Calculated properties

transition-state theory on optB88-vdW//r2SCAN+rVV10 run on OH-terminated amorphous HfO2 (6.7 OH nm⁻²), dichlorobis(cyclopentadienyl)hafnium adsorbed, slab cell with a surface area of 1.19 nm² (remark: not checked against measurements; one patch of a glass that a learned potential made) finished: molecular desorption activation energy from the local Arrhenius slope at 250 °C = 1.39 eV, log10 of the first-order rate constant for molecular desorption in s⁻¹ at 150 °C = 1.0, log10 of the first-order rate constant for molecular desorption in s⁻¹ at 250 °C = 4.2, log10 of the first-order rate constant for molecular desorption in s⁻¹ at 350 °C = 6.3, log10 of the first-order rate constant for molecular desorption in s⁻¹ at 450 °C = 7.9